DFT results

At the r2SCAN shifted to the HSE06 gap level, RaGaH₅ (space group P2₁, no. 4) shows a photon energy hν at the 1 per micron onset of direct absorption of 4.82 eV, a calculated absorption onset energy minus bandgap of 0.42 eV, a photon energy hν at the 10 per micron onset of direct absorption of 4.97 eV, an absorption coefficient at 589 nm from direct transitions of 0.00 per μm and an ideal solar cell efficiency for a 0.5 μm thick absorber with direct absorption only of 0.0 %. According to r²SCAN, CaAg₈ (space group I4/mmm, no. 139) has a silver 4d occupation number per atom of 9.9 and an Ag 4d-band center vs. EF (occupied states) of -4.91 eV.